strontium thiogallate [I422], at 600 K by r²SCAN => median speed (heat carriers along the worst direction) 1.6 km/s, median lifetime (heat carriers along the worst direction) 4.5 ps
Sr2BiSbO6 [C2/m] by r²SCAN => energy above hull 18 meV/atom, cohesive energy 4.77 eV/atom, density 6.77 g/cm³, formation energy with spin-orbit coupling -2.169 eV/atom
Cu2ZnTiS4 [I-42m] by r²SCAN => rms displacement at 298 K (S, c) 0.101 Å, rms displacement at 298 K (S, perpendicular to c) 0.104 Å
BiCrWO6 [P42nm], at 300 K by r2SCAN+U => lattice thermal conductivity 3.8 W/(m K), isotopically pure lattice thermal conductivity 3.8 W/(m K), lattice thermal conductivity in 100 nm grains 3.0 W/(m K), lattice thermal diffusivity 1.5 mm²/s, isochoric heat capacity 2.59 MJ/(m³ K), heat capacity weighted anharmonic linewidth percent of frequency 3.0
potassium niobate [P4mm] by r²SCAN => mean electronic permittivity 5.07; vs observed: KNbO3 (Amm2): electronic permittivity = 4.69
Gd4Si3S12 [R3c], at 300 K by r²SCAN => lattice thermal conductivity 0.60 W/(m K), isotopically pure lattice thermal conductivity 0.60 W/(m K), lattice thermal conductivity in 100 nm grains 0.54 W/(m K), lattice thermal diffusivity 0.36 mm²/s, isochoric heat capacity 1.69 MJ/(m³ K), heat capacity weighted anharmonic linewidth percent of frequency 3.2
iron oxyfluoride [Pnma] by r2SCAN+U (remark: without LO-TO splitting) => highest zone-center phonon frequency 765 cm-1
MgAuO2 [Cmmm], at 600 K by r²SCAN => lattice thermal conductivity 6.6 W/(m K), isotopically pure lattice thermal conductivity 6.6 W/(m K), lattice thermal conductivity in 100 nm grains 4.8 W/(m K), lattice thermal diffusivity 2.0 mm²/s, isochoric heat capacity 3.24 MJ/(m³ K), heat capacity weighted anharmonic linewidth percent of frequency 6.6
TiRhBi [F-43m] by r²SCAN => band gap's slope at 300 K (by vibrations at a fixed lattice) -0.24 meV/K, band gap's zero point shift (by vibrations at a fixed lattice) -35 meV, band gap's shift at 300 K (by vibrations at a fixed lattice) -87 meV
AgZnGaSe3 [Cm] by r2SCAN and r2SCAN+rVV10 => electronic permittivity 7.48, ionic permittivity 2.79, refractive index 2.74, birefringence 0.019, reflectance below the gap 0.216, electronic polarisability 23.3 Å³ per formula unit
Mg2ZnMnO4 [I-42m] by r2SCAN+U => vibrational free energy (50 K) 66 meV/atom, vibrational free energy (100 K) 65 meV/atom, vibrational free energy (200 K) 57 meV/atom, vibrational free energy (298 K) 41 meV/atom, vibrational free energy (600 K) -42 meV/atom, vibrational free energy (1000 K) -208 meV/atom
cesium dodecaborate [Fm-3] by r²SCAN => highest phonon frequency 2587 cm-1, mean phonon frequency 970 cm-1, Debye temperature of the mean phonon frequency 1860 K, widest phonon gap 1449 cm-1, zero point energy 180.3 meV/atom, isochoric specific heat at 298 K 0.607 J/(g K)